Crystal; Space group; Functional; Result
triclinic ZnNbF6; No. 2; r²SCAN; "elastic stiffness constant C45 -4.3 GPa; elastic stiffness constant C46 8.9 GPa; elastic stiffness constant C56 -16.5 GPa"
cubic LaAu3Sc4O12; No. 204; r²SCAN; "elastic stiffness constant C11 313 GPa; elastic stiffness constant C12 126 GPa; elastic stiffness constant C44 89.6 GPa"